First-principles data

Pt7Si4 (Imm2), at 2 GPa by DFT-PBEsol => d_max from Si to its first coordination shell 3.089 Å, dilatation ΔV/V -0.872 %
ordered Ge0.5Si0.5O2 (Cmmm), +3% uniaxial strain along [100] by DFT-r2SCAN => d_max from Si to its first coordination shell 1.858 Å, mean lateral strain ε_lat -0.343 %
NbTi2Si2Ge (P2/m), +3% biaxial strain in the (001) plane by DFT-r2SCAN => d_max from Si to its first coordination shell 3.146 Å, relative change in the (001) interplanar spacing -2.654 %
GeSi2N4 (Cc), -0.8% uniaxial strain along [100] by DFT-PBE => d_max from Si to its first coordination shell 1.786 Å, mean lateral strain ε_lat 0.276 %
orthorhombic SiS2 (Ibam) by PBE+D3(BJ) => d_max from Si to its first coordination shell 2.142 Å
TaVMoSi6 (P2), +1.2% biaxial strain in the (001) plane by DFT-PBE => d_max from Si to its first coordination shell 3.301 Å, relative change in the (001) interplanar spacing -0.548 %
ordered Hf0.5Ti0.5VSi4 (Cm), -0.5% biaxial strain in the (001) plane by DFT-r2SCAN => d_max from Si to its first coordination shell 3.190 Å, relative change in the (001) interplanar spacing 0.357 %
ordered Ge0.75Si1.25C (Pm), at 15 GPa by DFT-PBE => d_max from Si to its first coordination shell 2.529 Å, dilatation ΔV/V -10.41 %
ordered Ge0.375Si0.625 (Cmm2), +1.6% uniaxial strain along [010] by DFT-r2SCAN => d_max from Si to its first coordination shell 2.413 Å, mean lateral strain ε_lat -0.309 %
ordered SnGe1.5Si0.5N4 (C2), +3.6% biaxial strain in the (001) plane by DFT-PBE => d_max from Si to its first coordination shell 1.802 Å, relative change in the (001) interplanar spacing -2.252 %
ordered Sn0.125Si0.875C (Cm), -4.5% uniaxial strain along [001] by DFT-PBE => d_max from Si to its first coordination shell 1.971 Å, mean lateral strain ε_lat 0.776 %
Sn2GeSiO8 (Pmmm), -1% biaxial strain in the (100) plane by DFT-r2SCAN => d_max from Si to its first coordination shell 1.905 Å, relative change in the (100) interplanar spacing 0.732 %
SnGeSi10 (Cm), +2.4% biaxial strain in the (001) plane by DFT-PBEsol => d_max from Si to its first coordination shell 2.573 Å, relative change in the (001) interplanar spacing -1.096 %
Ge2SiC (Pmm2) by DFT-PBEsol => d_max from Si to its first coordination shell 2.343 Å
ordered Ge0.25Si0.75 (Pmm2), at 3 GPa by DFT-PBEsol => d_max from Si to its first coordination shell 2.374 Å, dilatation ΔV/V -3.132 %
ordered Ge0.5Si2.5N4 (Pm), +1.5% biaxial strain in the (001) plane by DFT-PBE => d_max from Si to its first coordination shell 1.784 Å, relative change in the (001) interplanar spacing -1.064 %